First-principles data

With SCAN, we obtain for monoclinic Nb<sub>2</sub>YLaO<sub>8</sub> [#3] (remark: doubtful: it includes the strain energy of another functional's geometry) a ΔH<sub>mix</sub> relative to YNbO<sub>4</sub> (P2/c) and LaNbO<sub>4</sub> (P2/c) of 12.83 meV per atom.